Calculated properties

Compound & Symmetry & Theory & Result \\
\hline
TiHf₂CN₂ & I4mm & DFT (PBEsol) & C33 574.4 GPa; C44 168.1 GPa; direction-averaged Drude plasma frequency 6.015 eV; ωp (basal plane) 6.443 eV; c-axis unscreened plasma energy 5.052 eV; ⟨ρλ⟩ (orientational average) 9.676 10⁻¹⁶ Ω m² \\
Hf2V3Co & R-3m & DFT (PBEsol) & C33 254.2 GPa; C44 75.06 GPa; direction-averaged Drude plasma frequency 2.740 eV; ωp (basal plane) 2.613 eV; c-axis unscreened plasma energy 2.978 eV; ⟨ρλ⟩ (orientational average) 18.94 10⁻¹⁶ Ω m² \\
LuTaAs₂ (lutetium tantalum arsenide) & P6₃/mmc & DFT (PBEsol) & C33 199.2 GPa; C44 100.3 GPa; Poisson's ratio (Hill) 0.266; aggregate compressional wave velocity VP 4.506 km/s; speed of sound (shear waves, polycrystal) 2.544 km/s; θD from the mean sound velocity 313.8 K \\
W3TiSi8 & P4/mmm & DFT (PBEsol) & C33 462.3 GPa; C44 207.8 GPa; Poisson's ratio (Hill) 0.176; aggregate compressional wave velocity VP 7.192 km/s; speed of sound (shear waves, polycrystal) 4.511 km/s; θD from the mean sound velocity 621.7 K \\
intermetallic Ta₄Au & I4/m & DFT (PBEsol) & C33 267.0 GPa; C44 80.98 GPa; Poisson's ratio (Hill) 0.357; aggregate compressional wave velocity VP 4.132 km/s; speed of sound (shear waves, polycrystal) 1.946 km/s; θD from the mean sound velocity 251.1 K \\
intermetallic V₄W & R3̄m & DFT (PBEsol) & C33 280.0 GPa; C44 69.57 GPa; direction-averaged Drude plasma frequency 6.840 eV; ωp (basal plane) 6.997 eV; c-axis unscreened plasma energy 6.514 eV; ⟨ρλ⟩ (orientational average) 4.737 10⁻¹⁶ Ω m² \\
Si2SeS3 & P-3m1 & DFT-LDA & C33 31.15 GPa; C44 10.42 GPa; ω_max(Γ) of the simulation cell 547.3 cm-1; energy relative to the composition-weighted average of SiS₂ and SiSe₂ in their P3̄m1 forms 11.12 meV per atom; Poisson's ratio (Hill) 0.216 \\
CsZnBiBr₆ (cesium zinc bismuth bromide) & P312 & SOGGA & C33 14.77 GPa; C44 5.02 GPa; Poisson's ratio (Hill) 0.347; aggregate compressional wave velocity VP 2.152 km/s; speed of sound (shear waves, polycrystal) 1.041 km/s; θD from the mean sound velocity 103.2 K \\
SrSnSeO₆ & P312 & PBE0-1/3 & C33 124.7 GPa; C44 42.53 GPa; Poisson's ratio (Hill) 0.291; aggregate compressional wave velocity VP 5.928 km/s; speed of sound (shear waves, polycrystal) 3.216 km/s; θD from the mean sound velocity 449.1 K \\
SrPbZn2O2S2 & P3m1 & rVV10 & C33 96.13 GPa; C44 28.98 GPa; Poisson's ratio (Hill) 0.314 \\
Sr₂Pt₃Ge (strontium platinum germanide) & R3̄m & DFT (PBEsol) & C33 182.3 GPa; C44 23.54 GPa; Poisson's ratio (Hill) 0.340; aggregate compressional wave velocity VP 3.804 km/s; speed of sound (shear waves, polycrystal) 1.873 km/s; θD from the mean sound velocity 232.8 K \\
intermetallic Zr₃Ti₂Zn & P4/mmm & HISS & C33 131.2 GPa; C44 87.90 GPa; Poisson's ratio (Hill) 0.325; aggregate compressional wave velocity VP 5.230 km/s; speed of sound (shear waves, polycrystal) 2.666 km/s; θD from the mean sound velocity 327.6 K \\
MgCN₂ & P6₃/mmc & DFT (PBEsol) & C33 389.2 GPa; C44 1.97 GPa; Poisson's ratio (Hill) 0.388 \\
intermetallic Nb₃Al₂ & P4/mbm & HISS & C33 284.4 GPa; C44 141.6 GPa; Poisson's ratio (Hill) 0.230; aggregate compressional wave velocity VP 7.187 km/s; speed of sound (shear waves, polycrystal) 4.255 km/s; θD from the mean sound velocity 547.9 K \\
ScAg5 & P-62m & DFT (PBEsol) & C33 185.1 GPa; C44 27.30 GPa; direction-averaged Drude plasma frequency 5.064 eV; ωp (basal plane) 4.572 eV; c-axis unscreened plasma energy 5.928 eV; ⟨ρλ⟩ (orientational average) 12.68 10⁻¹⁶ Ω m² \\
TaNb₂MoP₄ (tantalum niobium molybdenum phosphide) & P3m1 & DFT (PBEsol) & C33 437.9 GPa; C44 200.4 GPa; Poisson's ratio (Hill) 0.240; aggregate compressional wave velocity VP 6.968 km/s; speed of sound (shear waves, polycrystal) 4.076 km/s; θD from the mean sound velocity 543.6 K \\